Computed values

Compound; Case; Functional; Shortest Bi-Bi internuclear distance in the cluster [Å]; Shortest distance to a surface Se atom [Å]; qB(cluster) [e]; net spin magnetisation of the cluster by Hirshfeld partitioning [μB]; Cluster–support adhesion energy, E_adh (gas-phase cluster fixed in the adsorbed geometry as reference, positive for binding) [eV]
supported Bi_5 cluster on 1L PtSe₂ (1T polytype); lowest-energy 2D structure, lying flat; r²SCAN+rVV10; 2.87; 3.28; 0.45; 0.7; 1.35